We ran HSE06 on N on O's site next to Nb on Hf's site in monoclinic HfO2 [P21/c] (charge +1, spin 1/2, on the O site with 3 Hf at a mean 2.08 Å, about C1 symmetry, nucleus: O with 3 Hf at 2.02 to 2.16 Å, 2.8 Å from the atom with the most spin) (remark: this charge is never the stable one) and found that its isotropic ¹⁷O HFCC is -9.28 MHz, its anisotropic ¹⁷O hyperfine coupling constant b (A∥ = a + 2b) is -4.78 MHz, its nuclear quadrupole coupling constant of ¹⁷O is 0.92 MHz, its electric field gradient asymmetry parameter is 0.87, its spin density integrated over the atom's Voronoi cell is 0.028 electrons and its l = 0 projected spin population in the atom's PAW sphere is 0.001 electrons.

When an iridium substitutional on aluminum in alpha-Al₂O₃ (charge -1, spin 1/2, about C1 symmetry, nucleus: O with 3 Al at 1.78 to 1.93 Å and 1 Ir at 2.27 Å, 2.27 Å from the atom with the most spin) is calculated with HSE06, the isotropic ¹⁷O HFCC is -110 MHz, the anisotropic ¹⁷O hyperfine coupling constant b (A∥ = a + 2b) is -20.0 MHz, the nuclear quadrupole coupling constant of ¹⁷O is 2.25 MHz, the electric field gradient asymmetry parameter is 0.59, the spin density integrated over the atom's Voronoi cell is 0.125 electrons and the l = 0 projected spin population in the atom's PAW sphere is 0.012 electrons.

When the complex formed by a lanthanum substitutional on zirconium and a vacant oxygen site in ordered Hf₀.₅Zr₀.₅O₂ [Pc] (polar orthorhombic phase, Hf and Zr in alternate (001) planes, charge 0, spin 1/2, on the O site with 1 Hf and 2 Zr at a mean 2.11 Å, about C1 symmetry, nucleus: O with 2 Zr at 2.11 to 2.34 Å and 2 Hf at 2.16 to 2.20 Å, 2.2 Å from the atom with the most spin) is calculated with PBEsol on HSE06 geometries, the isotropic ¹⁷O HFCC is -11.4 MHz, the anisotropic ¹⁷O hyperfine coupling constant b (A∥ = a + 2b) is -4.88 MHz, the nuclear quadrupole coupling constant of ¹⁷O is -0.83 MHz and the spin density integrated over the atom's Voronoi cell is 0.077 electrons.

When the complex formed by a copper substitutional on zinc and a nitrogen substitutional on oxygen in wurtzite ZnO (charge -1, spin 1/2, about C3v symmetry, nucleus: O with 3 Zn at 1.95 Å and 1 Cu at 2.04 Å, 2.04 Å from the atom with the most spin, mean of 3 alike) is calculated with HSE06, the isotropic ¹⁷O HFCC is -10.8 MHz, the anisotropic ¹⁷O hyperfine coupling constant b (A∥ = a + 2b) is -4.91 MHz, the nuclear quadrupole coupling constant of ¹⁷O is 0.95 MHz, the electric field gradient asymmetry parameter is 0.41, the spin density integrated over the atom's Voronoi cell is 0.025 electrons and the l = 0 projected spin population in the atom's PAW sphere is 0.001 electrons.

We ran DD-PBE0 on HSE06 geometries on Os on Zr's site in monoclinic ZrO2 [P21/c] (charge +1, spin 3/2, about C1 symmetry, nucleus: O with 1 Os at 1.94 Å and 2 Zr at 2.23 to 2.25 Å, 1.94 Å from the atom with the most spin) and found that its isotropic ¹⁷O HFCC is -3.44 MHz, its anisotropic ¹⁷O hyperfine coupling constant b (A∥ = a + 2b) is 5.32 MHz, its nuclear quadrupole coupling constant of ¹⁷O is -4.88 MHz and its spin density integrated over the atom's Voronoi cell is 0.187 electrons.

When a magnesium substitutional on germanium in hexagonal GeO₂ (charge +1, spin 3/2, about C2 symmetry, nucleus: O with 2 Ge at 1.73 to 1.75 Å, 2.68 Å from the atom with the most spin, mean of 2 alike) is calculated with PBEsol on HSE06 geometries (remark: a lower, rearranged state exists; the ground state is unsure), the isotropic ¹⁷O HFCC is -0.68 MHz, the anisotropic ¹⁷O hyperfine coupling constant b (A∥ = a + 2b) is -5.74 MHz, the nuclear quadrupole coupling constant of ¹⁷O is -6.30 MHz and the spin density integrated over the atom's Voronoi cell is 0.104 electrons.

We ran PBEsol on HSE06 geometries on the complex formed by a boron substitutional on magnesium and a titanium substitutional on magnesium in B1 MgO (charge -1, spin 1, about Cs symmetry, nucleus: O with 4 Mg at 1.89 to 2.09 Å and 1 Ti at 2.08 Å, 2.08 Å from the atom with the most spin) and found that its isotropic ¹⁷O HFCC is 5.14 MHz, its anisotropic ¹⁷O hyperfine coupling constant b (A∥ = a + 2b) is 0.82 MHz, its nuclear quadrupole coupling constant of ¹⁷O is 3.70 MHz and its spin density integrated over the atom's Voronoi cell is 0.007 electrons.

We ran DD-PBE0 on HSE06 geometries on the complex formed by a fluorine substitutional on oxygen and a germanium substitutional on lanthanum in hexagonal La₂O₃ (charge +1, spin 1/2, on the O site with 6 La at a mean 2.73 Å, about Cs symmetry, nucleus: O with 1 Ge at 1.93 Å and 3 La at 2.50 to 2.58 Å, 1.93 Å from the atom with the most spin) (remark: this charge is never the stable one) and found that its isotropic ¹⁷O HFCC is -102 MHz, its anisotropic ¹⁷O hyperfine coupling constant b (A∥ = a + 2b) is -20.2 MHz, its nuclear quadrupole coupling constant of ¹⁷O is -4.58 MHz and its spin density integrated over the atom's Voronoi cell is 0.139 electrons.

We ran PBEsol on HSE06 geometries on the complex formed by a hafnium substitutional on silicon and a zirconium substitutional on silicon in low quartz (SiO₂) (charge +1, spin 1/2, about C1 symmetry, nucleus: O with 1 Hf at 2.08 Å and 1 Zr at 2.19 Å, with the most spin) and found that its isotropic ¹⁷O HFCC is -22.0 MHz, its anisotropic ¹⁷O hyperfine coupling constant b (A∥ = a + 2b) is -104 MHz, its nuclear quadrupole coupling constant of ¹⁷O is -11.8 MHz and its spin density integrated over the atom's Voronoi cell is 0.727 electrons.

When a rhenium substitutional on titanium in tetragonal SrTiO₃ (charge 0, spin 3/2, about C4h symmetry, nucleus: O with 1 Ti at 1.93 Å, 1 Re at 1.99 Å and 4 Sr at 2.78 to 2.80 Å, 1.99 Å from the atom with the most spin, mean of 6 alike) is calculated with DD-PBE0 on HSE06 geometries (remark: some of the distortion may be the host's own), the isotropic ¹⁷O HFCC is 0.82 MHz, the anisotropic ¹⁷O hyperfine coupling constant b (A∥ = a + 2b) is 1.99 MHz, the nuclear quadrupole coupling constant of ¹⁷O is -2.60 MHz and the spin density integrated over the atom's Voronoi cell is 0.098 electrons.

When the complex formed by a titanium substitutional on hafnium and an yttrium substitutional on hafnium in zircon-type HfSiO₄ (charge 0, spin 1/2, about C1 symmetry, nucleus: O with 1 Si at 1.62 Å and 2 Hf at 2.20 to 2.26 Å, 4.53 Å from the atom with the most spin) is calculated with HSE06, the isotropic ¹⁷O HFCC is -2.10 MHz, the anisotropic ¹⁷O hyperfine coupling constant b (A∥ = a + 2b) is -4.53 MHz, the nuclear quadrupole coupling constant of ¹⁷O is 3.66 MHz, the electric field gradient asymmetry parameter is 0.85, the spin density integrated over the atom's Voronoi cell is 0.024 electrons and the spin-up minus spin-down p occupation in the atom's PAW sphere is 0.022 electrons.

When a manganese substitutional on titanium in anatase TiO₂ [I4₁/amd] (charge +1, spin 2, about Cs symmetry, nucleus: O with 1 Mn at 1.88 Å and 2 Ti at 1.95 to 2.02 Å, 1.88 Å from the atom with the most spin, mean of 2 alike) is calculated with r²SCAN on HSE06 geometries (remark: a lower, rearranged state exists; a state with opposed spins is lower; the ground state is unsure; in a test radical the isotropic part was over 25% off the all-electron value), the isotropic ¹⁷O HFCC is -5.29 MHz and the anisotropic ¹⁷O hyperfine coupling constant b (A∥ = a + 2b) is -4.15 MHz.

We ran DD-PBE0 on HSE06 geometries on the complex formed by a calcium substitutional on gallium and a vacant oxygen site in β-Ga₂O₃ [C2/m] (charge 0, spin 1/2, on the O site with 3 Ga at a mean 1.91 Å and the Ga site with 6 O at a mean 2.00 Å, about C1 symmetry, nucleus: O with 4 Ga at 1.86 to 2.07 Å, 1.86 Å from the atom with the most spin) (remark: this charge is never the stable one) and found that its isotropic ¹⁷O HFCC is -34.3 MHz, its anisotropic ¹⁷O hyperfine coupling constant b (A∥ = a + 2b) is -7.28 MHz, its nuclear quadrupole coupling constant of ¹⁷O is -2.43 MHz and its spin density integrated over the atom's Voronoi cell is 0.043 electrons.

When an oxygen–yttrium divacancy in cubic Y₂O₃ (charge -2, spin 1/2, on the Y site with 6 O at a mean 2.28 Å, about C1 symmetry, nucleus: O with 4 Y at 2.22 to 2.34 Å, 4.29 Å from the atom with the most spin) is calculated with HSE06, the isotropic ¹⁷O HFCC is -10.8 MHz, the anisotropic ¹⁷O hyperfine coupling constant b (A∥ = a + 2b) is -2.46 MHz, the spin density integrated over the atom's Voronoi cell is 0.047 electrons, the l = 0 projected spin population in the atom's PAW sphere is 0.001 electrons and the spin-up minus spin-down p occupation in the atom's PAW sphere is 0.011 electrons.